Calculated properties

Pb2SnSTe2 [P3m1, trigonal] / LDA / computed bandgap: 0.37 eV
AgCuSn [F-43m], Pb substituting for Ag, 1 in 8 / LDA / DOS near EF (about ±0.4 eV): 0.359 states/eV per atom
Ca2Pt3InAl4 [P-4m2, tetragonal], neutral indium interstitial (In_i), supercell size: 30 atoms, reference: pure elements / HSE06 (remark: doubtful: it includes the strain energy of another functional's geometry) / energy of formation: 1.41 eV
KInH (11-20) [R-3m, rhombohedral], 5.1 Å thick layer / r2SCAN (remark: doubtful: it includes the strain energy of another functional's geometry) / surface formation energy: 0.37 J/m²
Pt6PdAl [P4/mmm, tetragonal], cobalt at the palladium position (CoPd), substituted fraction x = 1/4 / HSE03 / DOS near EF (about ±0.4 eV): 0.687 states/eV per atom / spin polarization near EF: -2.61 % / total magnetization of the cell: 4.708 μB / maximum site-projected spin moment: 2.562 μB
Y2Ni3Cu (10-10) [P63/mmc, hexagonal], 4.4 Å thick layer / LDA (remark: doubtful: it includes the strain energy of another functional's geometry) / surface formation energy: 1.62 J/m²
InGa2AlSe6 (110) [C2/c, monoclinic], 8.4 Å thick layer / HSE06 / computed bandgap: 2.22 eV
In6TaVO8 [Pmm2, orthorhombic] / MS1 / directionally averaged hole effective mass (harmonic mean): 0.492 m₀
BaMg2AuSi [I4mm], (100) surface, 4.5 Å film / r2SCAN (remark: doubtful) / DOS near EF (about ±0.2 eV): 0.620 states/eV per atom
Nb2Co2Al [C2/m] / r2SCAN (remark: doubtful: a label or description may not fit the structure that was computed) / length of lattice vector a: 8.276 Å
calcium zirconate (CaZrO3) [R3c, rhombohedral] / HSE06 (remark: doubtful: it includes the strain energy of another functional's geometry) / formation energy: -3.47 eV per atom [experiment: CaZrO3 (Pnma): formation enthalpy = -1766.9 kJ/mol (298 K)]
K2PtSb2 [Cmcm, orthorhombic] / HISS / average electron effective mass: 0.20 m₀
PoGa2Se4 [I4/m], (101) surface, 9.7 Å film / PBEsol / surface formation energy: 0.38 J/m²
MnPd6Bi [P4/mmm, tetragonal], platinum at the palladium position (PtPd) (next to 2 Bi, 2 Mn and 8 Pd), substituted fraction x = 1/24 / HSE06 / DOS near EF (about ±0.4 eV): 0.424 states/eV per atom / spin polarization near EF: -10.72 % / total magnetization of the cell: 19.53 μB / maximum site-projected spin moment: 4.496 μB
Pt4SSe4Te3 [Pm, monoclinic], 2D slab, 1-layer slab / BEEF-vdW / cleaving energy: 0.23 J/m²
RuSn2 [I4/mcm, tetragonal], platinum at the tin position (PtSn), substituted fraction x = 1/16 / optB88-vdW (remark: doubtful: it includes the strain energy of another functional's geometry) / energy of substitution: 0.42 eV